DFT results

HSE06@PBE run on Al₂AsSb (P3m1), ε_biax = +2% in the (0001) plane, all other strains zero finished: calculated E_g = 0.8 eV
PBE+D3(BJ) run on GaS (P63mc) finished: calculated E_g = 1.5 eV; vs observed: GaS (β): band gap 2.5 eV (indirect)